{"compound": "MoGe2", "space_group": "Pnma", "system": "(010) surface, 3.5 Å film", "method": "PET-MAD-S 1.6 (machine-learned potential)", "surface energy [J/m²]": 1.74}
{"compound": "V5S4", "space_group": "I4/m", "system": "(110) surface, 6.3 Å film", "method": "PET-OMat-S (machine-learned potential)", "surface energy [J/m²]": 0.76}